bare copper(111), reaction HfCl4 → HfCl3* + Cl* at a full inhibitor layer of 1-hexene (bound by BuCHCH2 → C6H11* + ½ H2; 2.7 per nm²), less one molecule per cell,, 1.48 nm² supercell, gas pressure 10 Pa / transition-state theory on r²SCAN+rVV10 (remark: not checked against measurements; the inhibitors move aside, over an unknown barrier; with estimated vibrations) / Ea(from adsorbed state, 250 °C) in the Arrhenius rate law 0.21 eV / log10 of the first-order pre-exponential factor for reaction of the adsorbed species in s⁻¹ at 250 °C 13.1 / log10 of the first-order rate constant for reaction of the adsorbed species, in s⁻¹, at 250 °C 11.1 / decadic logarithm of the reverse reaction rate constant, k in s⁻¹, at 250 °C 12.1 / log10 of the forward rate per site in s⁻¹ at 250 °C, ignoring the reverse reaction 4.1
bare Ru(0001), reaction Ru(EtCp)2 → C14H17Ru* + H* (by C-H scission; Ru(EtCp)2 = bis(ethylcyclopentadienyl)ruthenium) at a full inhibitor layer of (3-aminopropyl)triethoxysilane (bound by APTES → SiC9H22NO3* + ½ H2; 1.3 per nm²), 1.57 nm² cell, gas at 10 Pa / transition-state theory on r²SCAN+rVV10 (remark: not checked against measurements; the inhibitors move aside, over an unknown barrier; with estimated vibrations) / Ea(from adsorbed state, 250 °C) in the Arrhenius rate law 0.43 eV / log10 of the first-order pre-exponential factor for reaction of the adsorbed species in s⁻¹ at 250 °C 12.8 / log10 of the first-order rate constant for reaction of the adsorbed species, in s⁻¹, at 250 °C 8.7 / decadic logarithm of the reverse reaction rate constant, k in s⁻¹, at 250 °C 4.3 / log10 of the fraction of impinging molecules that react at 250 °C -1.2
bare W(110), reaction HfCp2Cl2 → C10H9Cl2Hf* + H* (by C-H scission; HfCp2Cl2 = dichlorobis(cyclopentadienyl)hafnium) at a full inhibitor layer of butanethiol (bound by BuSH → C4H9S* + ½ H2; 6.1 per nm²), less one molecule per cell,, 1.48 nm² cell, gas at 10 Pa / transition-state theory on rev-vdW-DF2//r²SCAN+rVV10 (remark: not checked against measurements; the inhibitors move aside, over an unknown barrier; the reference layer relaxed to a lower form; with estimated vibrations) / Ea(from adsorbed state, 250 °C) in the Arrhenius rate law 2.62 eV / log10 of the first-order rate constant for reaction of the adsorbed species, in s⁻¹, at 250 °C -13.2 / decadic logarithm of the reverse reaction rate constant, k in s⁻¹, at 250 °C 5.4 / log10 of the fraction of impinging molecules that react at 250 °C -26.6
amorphous HfO2 with 6.7×10¹⁴ OH/cm², reaction O-H* + Ru(acac)3 → O-Ru(acac)2* + Hacac (Ru(acac)3 = tris(acetylacetonato)ruthenium), 2.39 nm² supercell, gas pressure 10 Pa / transition-state theory on optB88-vdW//r²SCAN+rVV10 (remark: r2SCAN+rVV10 missed its lab check on sticking probabilities; one patch of a glass that a learned potential made) / Ea(from adsorbed state, 250 °C) in the Arrhenius rate law 1.31 eV / log10 of the first-order rate constant for reaction of the adsorbed species, in s⁻¹, at 250 °C 0.1 / decadic logarithm of the reverse reaction rate constant, k in s⁻¹, at 250 °C 7.1 / log10 of the fraction of impinging molecules that react at 250 °C -5.5